Simulation summary

At the r2SCAN level, SnAl2Au4 (R-3m) shows an electron occupation of the 5d subshell per gold atom of 9.6, an Au 5d-band center vs. EF (occupied states) of -5.24 eV, an electron occupation of the 3p subshell per aluminum atom of 2.4, an Al 3p-band center vs. EF (occupied states) of -4.68 eV, an electron occupation of the 5s subshell per tin atom of 1.6 and a Sn 5s-band center vs. EF (occupied states) of -7.13 eV.
At the r2SCAN+rVV10 level, Li2InSbBr6 (R-3) shows an electron occupation of the 4p subshell per bromine atom of 5.5 and a centre of gravity of the occupied Br 4p states with respect to the top of the valence band of -2.91 eV.
At the r2SCAN+rVV10 level, BaCaN (R3m) shows an electron occupation of the 5p subshell per barium atom of 5.9, a Ba 5p-band center vs. EF (occupied states) of -13.81 eV, an electron occupation of the 2p subshell per nitrogen atom of 4.8 and a N 2p-band center vs. EF (occupied states) of -2.21 eV.
According to r2SCAN, HgCaNa2F6 (R3) has an electron occupation of the 5d subshell per mercury atom of 9.9, a centre of gravity of the occupied Hg 5d states with respect to the top of the valence band of -3.37 eV, an electron occupation of the 2p subshell per fluorine atom of 5.8 and a centre of gravity of the occupied F 2p states with respect to the top of the valence band of -1.67 eV.
According to r2SCAN, BaSnF4 (Cmcm) has an electron occupation of the 2p subshell per fluorine atom of 5.7 and a centre of gravity of the occupied F 2p states with respect to the top of the valence band of -3.16 eV.
At the r2SCAN level, Pd6La6P17 (I-43m) shows an electron occupation of the 3p subshell per phosphorus atom of 3.5 and a P 3p-band center vs. EF (occupied states) of -4.10 eV.
At the r2SCAN+rVV10 level, C12H7FeNO3S3 (P21) shows an electron occupation of the 2p subshell per nitrogen atom of 3.4, a centre of gravity of the occupied N 2p states with respect to the top of the valence band of -6.00 eV, an electron occupation of the 1s subshell per hydrogen atom of 0.6, a centre of gravity of the occupied H 1s states with respect to the top of the valence band of -6.39 eV, an electron occupation of the 3d subshell per iron atom of 6.8 and a centre of gravity of the occupied Fe 3d states with respect to the top of the valence band of -2.85 eV.
At the r2SCAN level, Al2Gd6SiS14 (P3) shows an electron occupation of the 5d subshell per gadolinium atom of 1.8, an electron occupation of the 4f subshell per gadolinium atom of 7.1, a centre of gravity of the occupied Gd 4f states with respect to the top of the valence band of -4.38 eV, an electron occupation of the 3p subshell per aluminum atom of 1.6, an electron occupation of the 3p subshell per silicon atom of 2.2 and an electron occupation of the 3p subshell per sulfur atom of 4.7.
At the r2SCAN+rVV10 level, C14H10N2NiO4S4 (P-1) shows an electron occupation of the 2p subshell per nitrogen atom of 3.0, a centre of gravity of the occupied N 2p states with respect to the top of the valence band of -7.48 eV, an electron occupation of the 1s subshell per hydrogen atom of 0.6, a centre of gravity of the occupied H 1s states with respect to the top of the valence band of -7.53 eV, an electron occupation of the 3d subshell per nickel atom of 8.8 and a centre of gravity of the occupied Ni 3d states with respect to the top of the valence band of -1.11 eV.
According to r2SCAN, TlCd3C4O12 (R32) has an electron occupation of the 6s subshell per thallium atom of 1.4, a centre of gravity of the occupied Tl 6s states with respect to the top of the valence band of -3.63 eV, an electron occupation of the 6p subshell per thallium atom of 0.7, a centre of gravity of the occupied Tl 6p states with respect to the top of the valence band of -5.30 eV, an electron occupation of the 4d subshell per cadmium atom of 10 and a centre of gravity of the occupied Cd 4d states with respect to the top of the valence band of -7.11 eV.
According to r2SCAN+rVV10, C6H5NO2S3 (P21/c) has an electron occupation of the 2p subshell per nitrogen atom of 3.1, a centre of gravity of the occupied N 2p states with respect to the top of the valence band of -6.51 eV, an electron occupation of the 3p subshell per sulfur atom of 3.8 and a centre of gravity of the occupied S 3p states with respect to the top of the valence band of -4.22 eV.
At the r2SCAN level, Ga2MnTi5 (I4/mmm) shows an electron occupation of the 3d subshell per titanium atom of 2.9, a Ti 3d-band center vs. EF (occupied states) of -1.55 eV, an electron occupation of the 3d subshell per manganese atom of 5.8, a Mn 3d-band center vs. EF (occupied states) of -1.86 eV, an electron occupation of the 4s subshell per gallium atom of 1.2 and a Ga 4s-band center vs. EF (occupied states) of -6.89 eV.